Computed values

KAg(NO3)2 in #15 | r2SCAN shifted to the HSE06 gap | refractive index at 23° from [001] at a wavelength of 589 nm: 1.46 | n (E ∥ b, λ = 589 nm): 1.78 | refractive index at 589 nm in a direction 40° from the a axis: 1.80
Sm2DyYN4 in #10 | DFT-r2SCAN (remark: 4f levels left out) | energy above hull (E_hull): 10 meV per atom | theoretical density: 8.21 g/cc
Sc5AgGa2 in #140 | DFT-r2SCAN | imaginary part of the dielectric constant due to interband transitions at 3 eV: 8.5 | imaginary part of the dielectric constant due to interband transitions at 5 eV: 6.0
TlAcSn2Cl8 in P-1 | r2SCAN+rVV10 | average net Bader charge per Tl atom: 0.75 e | average net Bader charge per Ac atom: 2.30 e | average net Bader charge per Sn atom: 1.31 e | average net Bader charge per Cl atom: -0.71 e